1. Zn3Be2Te5 (space group C2), (100) surface: DD-RSH-CAM, with the vacuum from r²SCAN DD-RSH-CAM ionization potential 5.50 eV, DD-RSH-CAM electron affinity 2.43 eV